Simulation summary

Task: estimate the DFT-PBEsol result for ordered Sn$_{0.2}$Si$_{0.8}$C [R3m].
Answer: lowest zone-center optical phonon frequency (negative if imaginary) 102.2 cm⁻¹

Q: What does PET-OMat-S+D3(BJ) (machine-learned potential) give for zirconium(IV) silicate [Cmmm]?
A: The lowest zone-center optical phonon frequency (negative if imaginary) is 121.5 cm⁻¹.

Q: What does DFT-r2SCAN give for rock-salt cadmium monosulfide [Fm$\bar{3}$m] ((001) in-plane biaxial strain of +3%)?
A: The lowest zone-center optical phonon frequency (negative if imaginary) is 65.82 cm⁻¹.

Task: estimate the PET-MAD-S 1.6 (machine-learned potential) result for WMoO6 [P4mm].
Answer: lowest zone-center optical phonon frequency (negative if imaginary) -178.5 cm⁻¹

Q: What does DFT-r2SCAN give for L21 InAu$_{2}$Y?
A: The lowest zone-center optical phonon frequency (negative if imaginary) is 66.62 cm⁻¹.

Task: estimate the PET-OMat-S (machine-learned potential) result for Mn$_{2}$Sc$_{2}$Ca$_{4}$O$_{11}$ [P4/mmm] (remark: not the ground state).
Answer: lowest zone-center optical phonon frequency (negative if imaginary) -232.3 cm⁻¹

Task: estimate the MACE-MPA-0 (machine-learned potential) result for tetragonal platinous sulfide ((100) in-plane biaxial strain of +1.5%).
Answer: lowest zone-center optical phonon frequency (negative if imaginary) 89.11 cm⁻¹

Task: estimate the DFT-PBE result for NiRuSi$_{2}$ [Pmn2$_{1}$].
Answer: lowest zone-center optical phonon frequency (negative if imaginary) 119.0 cm⁻¹

Task: estimate the DFT (LDA) result for Ag5InSnSb [Pmm2].
Answer: lowest zone-center optical phonon frequency (negative if imaginary) 47.55 cm⁻¹

Task: estimate the Stillinger-Weber (force field) result for ordered Cd$_{0.5}$Hg$_{0.5}$S [P$\bar{4}$m2] ((001) in-plane biaxial strain of -0.75%).
Answer: lowest zone-center optical phonon frequency (negative if imaginary) 102.8 cm⁻¹

Q: What does DFT-PBE give for Cd$_{2}$AsCl [P3m1]?
A: The lowest zone-center optical phonon frequency (negative if imaginary) is 29.89 cm⁻¹.

Task: estimate the DFT-PBE result for ordered Sc$_{0.5}$Al$_{0.5}$N [R$\bar{3}$m] ((11$\bar{2}$0) in-plane biaxial strain of +1%).
Answer: lowest zone-center optical phonon frequency (negative if imaginary) 189.7 cm⁻¹

Task: estimate the PET-OMAD-S (machine-learned potential) result for YScGa4Al2N8 [I-4m2].
Answer: lowest zone-center optical phonon frequency (negative if imaginary) 106.7 cm⁻¹

Task: estimate the DFT-PBE result for CuAu-ordered GaAs$_{0.5}$P$_{0.5}$ [P$\bar{4}$m2].
Answer: lowest zone-center optical phonon frequency (negative if imaginary) 88.68 cm⁻¹

Q: What does vdW-DF-cx give for InGaCu$_{2}$O$_{4}$ [P$\bar{3}$m1]?
A: The lowest zone-center optical phonon frequency (negative if imaginary) is 35.44 cm⁻¹.

Q: What does DFT-PBE give for a sheet of GeS?
A: The lowest zone-center optical phonon frequency (negative if imaginary) is 86.99 cm⁻¹.